Calculated properties

| formula | symmetry | system | theory | remark | result |
|---|---|---|---|---|---|
| aqueous conversion of [Mg(OH)2(H2O)4] (distorted octahedral, singlet) to [Mg(OH)2(H2O)2] (tetrahedral, singlet) | - | water gained or lost referenced to the liquid | r2SCAN-D4/SMD//B3LYP-D4 with no outer waters | not checked against measurements | ΔG°(25 °C) -5.0 kJ/mol |
| alpha-quartz SiO2 | P3221 | interstitial Ag, net spin 0 μB at charge +1 and 1 μB at charge 0 | HISS | one charge is never the lowest (negative U) | ΔQ (+1/0) 11.43 amu^½ Å; largest single-atom relaxation between charge states +1 and 0 0.91 Å |
| OsSi (osmium monosilicide) | Pm-3m | point defect Si_i, most favourable hollow-site position identified, excluding dumbbell configurations | r2SCAN + dilute-defect thermodynamics with r2SCAN vibrations | not checked against measurements; uses lower magnetic states in which it wasn't relaxed | log10 of the equilibrium defect site fraction (per lattice site) at 400 °C, on-stoichiometry -49.1; lg cd at thermal equilibrium, 400 °C, +0.2 at.% Os off stoichiometry, cd per lattice site -53.2; lg cd at thermal equilibrium, 400 °C, +0.2 at.% Si off stoichiometry, cd per lattice site -45.0 |
| sublimation 1/2 Ga2(C7H17N2O)2(Me)4(s) → GaC9H23N2O(g) (C7H17N2O has SMILES CN(C)CC([O-])CN(C)C) | - | molecular crystal, space group P-1, 1 formula unit per primitive cell, hypothetical packing copied from the In analogue, an ordered model of a disordered crystal | r2SCAN-D4//rev-vdW-DF2 | the same calculation in rev-vdW-DF2 missed its lab check on differences between like compounds | magnitude of the static lattice energy (vibrations neglected) 114.3 kJ/mol; molar enthalpy of sublimation at T = 298 K, taken as the electronic sublimation energy minus 2RT 109.4 kJ/mol |